Calculated properties

1. K₂Mn₂STeSe (Cm): MACE-MPA-0 (machine-learned potential) E$_{f}$ -0.8 eV/atom
2. La$_{3}$AsS (P2$_{1}$/m): PET-MAD-S 1.6 (machine-learned potential) E$_{f}$ -1.6 eV/atom
3. HfCoNiSi3 (R3m): PET-OMat-S (machine-learned potential) E$_{f}$ -0.5 eV/atom
4. Li4Sc3InTe8 (C2/m): PET-OMat-S (machine-learned potential) E$_{f}$ -1.0 eV/atom
5. LaNi$_{2}$N$_{4}$ (I4$_{1}$/a): vdW-DF (remark: doubtful: it includes the strain energy of another functional's geometry) E$_{f}$ 0.1 eV/atom
6. CaZrPb$_{2}$O$_{6}$ (F$\bar{4}$3m): SevenNet-l3i5 (machine-learned potential) E$_{f}$ -1.9 eV/atom
7. LiFeS$_{2}$ (I$\bar{4}$2d): PET-OMat-S (machine-learned potential) E$_{f}$ -0.6 eV/atom
8. RuInS4 (P21/c): SOGGA (remark: doubtful: it includes the strain energy of another functional's geometry) E$_{f}$ -0.4 eV/atom
9. Ru5Rh3 (Im-3m): AM05 (remark: doubtful) E$_{f}$ 0.6 eV/atom
10. Pt2Cu3Au3 (P2/m): DFT-LDA (remark: doubtful: it includes the strain energy of another functional's geometry) E$_{f}$ 0.0 eV/atom
11. WMo$_{2}$SnSe$_{8}$ (P3m1): rVV10 E$_{f}$ -0.4 eV/atom
12. SrPdPO$_{6}$ (P312): HSE E$_{f}$ -1.5 eV/atom
13. CrOF$_{2}$ (P4/mmm): GGA-PBEsol (remark: not the ground state) E$_{f}$ -2.2 eV/atom
14. SrGaP2O8 (C2/m): MACE-MPA-0 (machine-learned potential) E$_{f}$ -2.4 eV/atom
15. VAu (P4/mmm): RPA@r2SCAN E$_{f}$ 0.0 eV/atom
16. Sc6SnGeTe4 (C2/m): SevenNet-l3i5 (machine-learned potential) E$_{f}$ -1.0 eV/atom